low-density amorphous structure of InGaZnO<sub>4</sub> at 5.24 grams per cubic centimetre, O atom (bonded to 2 Ga and 1 Zn; 2.74 Å from the defect) at an O vacancy (charge 0; the missing O was bonded to 2 In and 2 Zn; nearest metals In at 2.1 Å, In at 2.1 Å, Zn at 2.5 Å, Zn at 2.6 Å and Ga at 3.7 Å); r2SCAN meta-GGA (remark: such values missed their lab check; a learned potential made the glass; includes a lasting rearrangement of the glass; the sign means little, as η is near 1); C_Q (e²qQ/h) of ¹⁷O: -3.87 MHz; η<sub>Q</sub>: 0.94